r2SCAN predicts that wurtzite SZn (space group P6_3mc) has a r2SCAN work of adhesion to Ag(001) of 0.37 J/m², a r2SCAN interface energy with Ag(001) of 1.13 J/m² and a wetting ratio Wad/2γ with Ag(001) (r²SCAN) of 0.19. r2SCAN gives Ba3O12Pb2SrTi2 (space group R-3) (partner: Ag(001)) a r2SCAN work of adhesion to Ag(001) of 1.14 J/m² and a wetting ratio Wad/2γ with Ag(001) (r²SCAN) of 0.57. r2SCAN predicts that AlInO6Te (space group P321) (partner: Ag(001)) has a r2SCAN work of adhesion to Ag(001) of 1.16 J/m², a wetting ratio Wad/2γ with Ag(001) (r²SCAN) of 0.58 and a r2SCAN interface energy with Ag(001) of 1.72 J/m². r2SCAN gives tetragonal Ba2O6TaY (partner: Ag(001), face: (1 1 0)) a r2SCAN work of adhesion to Ag(001) of 0.63 J/m². r2SCAN predicts that MgS (space group F-43m) (partner: Ag(001)) has a r2SCAN work of adhesion to Ag(001) of 0.46 J/m², a wetting ratio Wad/2γ with Ag(001) (r²SCAN) of 0.23 and a r2SCAN interface energy with Ag(001) of 1.21 J/m². r2SCAN gives IInMgO6 (space group P321) (partner: Ag(001)) a r2SCAN work of adhesion to Ag(001) of 0.98 J/m², a wetting ratio Wad/2γ with Ag(001) (r²SCAN) of 0.49 and a r2SCAN interface energy with Ag(001) of 1.49 J/m². r2SCAN predicts that Br4ClInK4 (space group I4/m) has a r2SCAN work of adhesion to Ag(001) of 0.24 J/m², a r2SCAN interface energy with Ag(001) of 0.88 J/m² and a wetting ratio Wad/2γ with Ag(001) (r²SCAN) of 0.12. r2SCAN predicts that AlO6PtSb (space group P4_2nm) (partner: Ag(001)) has a r2SCAN work of adhesion to Ag(001) of 1.36 J/m², a wetting ratio Wad/2γ with Ag(001) (r²SCAN) of 0.68 and a r2SCAN interface energy with Ag(001) of 1.45 J/m². r2SCAN gives AlGaO6Te (space group P4_2nm) (partner: Ag(001)) a r2SCAN work of adhesion to Ag(001) of 1.29 J/m².